compound	space group	system	method	remark	highest Γ-point phonon frequency [cm⁻¹]	lab value
Co<sub>2</sub>Al<sub>2</sub>Si	P-3m1	-	DFT-PBEsol	without LO-TO splitting	394	-
Rh<sub>2</sub>CuGe	P4/mmm	-	DFT-r2SCAN	without LO-TO splitting	264	-
HfO2	P42/nmc	at 2.5 GPa	PET-OMAD-S (machine-learned potential)	without LO-TO splitting	661	HfO2 (monoclinic, P21/c) at ambient pressure: highest zone-centre phonon = 774 cm⁻¹ (highest Raman-active mode, Raman spectroscopy)
cadmium cyanamide	R-3m	(0001) in-plane biaxial strain of +0.5%	r2SCAN+D3(BJ)-ATM	without LO-TO splitting	2044	-